Computed values

[HSE03] Ir3Rh (Pm-3m): computed band gap = 0.00 eV
[HSE12s] (110)-oriented Ti3Rh2Pd surface (P4/mmm), slab thickness = 8.2 Å: computed band gap = 0.00 eV
[PBEsol] Ti4Nb2CN5 (C2/m): computed band gap = 0.00 eV
[HLE16] RbNaMgO2 (C2/c): computed band gap = 4.44 eV
[HSEsol] (001)-oriented SnGe2 surface (Imma), hydrogen-terminated film, 9.0 Å thick: computed band gap = 0.86 eV
[r2SCAN] TiNbVIr (F-43m), (110) surface, 6.5 Å film: computed band gap = 0.00 eV
[HSE12s] MgMnSTe (Pmc21): computed band gap = 2.56 eV
[r2SCAN] (11-20)-oriented Sn2Si7C surface (R3m), slab thickness = 7.7 Å: computed band gap = 0.00 eV
[HSEsol] ZrRh8Sb2 (Immm): computed band gap = 0.00 eV
[LDA] CaSc2Pt3 (P4/mmm): computed band gap = 0.00 eV
[HSE12] PdTl2Br4Cl2 (I4/mmm): computed band gap = 1.80 eV
[HISS+SOC] Ti3N4 (Pnma): computed band gap = 1.39 eV; vs experimental value: Ti3N4 (phase not stated): optical gap = 0.93 eV
[HSEsol+SOC] SrRuZnP (P4/nmm): computed band gap = 0.00 eV
[PBEsol] (001)-oriented YAsTe surface (Pnma), slab thickness = 4.0 Å: computed band gap = 0.00 eV
[HSE06] Hf2VC3 (I4/mmm): computed band gap = 0.00 eV
[DD-r²SCANH] CaY2O4 (Fd-3m): computed band gap = 6.97 eV
[HISS] (100)-oriented Cs3VO2S2 surface (Imm2), slab thickness = 16.3 Å: computed band gap = 3.64 eV
[r²SCAN+D3(BJ)-ATM] SrLaO4 (Cm): computed band gap = 0.00 eV
[rev-vdW-DF2] SrCaI4 (P2/m), sheet, 1 layer: computed band gap = 3.98 eV
[rMS-RPBEl] (001)-oriented CaPtSi surface (P213), slab thickness = 6.3 Å: computed band gap = 0.00 eV
[HISS] SrCuAs, film, in (11-20) orientation,, ca. 8 Å thick, in the ordered crystal's own setting, outermost As sites occupied by P: computed band gap = 1.16 eV
[LDA] (001)-oriented V5Ru2 surface (C2/m), slab thickness = 13.1 Å: computed band gap = 0.00 eV
[HSE06] (110)-oriented Ti5Rh4Pt surface (P4/mmm), slab thickness = 8.2 Å: computed band gap = 0.00 eV
[HSE12] (100)-oriented Eu2CN2Cl2 surface (C2/m), slab thickness = 9.4 Å: computed band gap = 2.49 eV
[PBEsol] (010)-oriented MnPt2Zn8 surface (Immm), slab thickness = 7.0 Å (remark: not the ground state): computed band gap = 0.00 eV
[HSE06+D3] InCl3 (C2/m): computed band gap = 5.08 eV
[HSE06] Fe6Co2N (I4/mmm), (101) surface, 16.5 Å film: computed band gap = 0.00 eV
[LDA] TaIr (P4/mmm): computed band gap = 0.00 eV
[r²SCAN+SOC] (010)-oriented Y6Rh5Cu surface (Cmmm), slab thickness = 21.5 Å: computed band gap = 0.00 eV
[HISS] ZrCoBi (F-43m): computed band gap = 1.32 eV
[r2SCAN] (010)-oriented FePt3Ga surface (C2/c), slab thickness = 7.2 Å: computed band gap = 0.00 eV
[HISS] (110)-oriented CsHgBrI2 surface (P21/m), slab thickness = 10.2 Å: computed band gap = 4.02 eV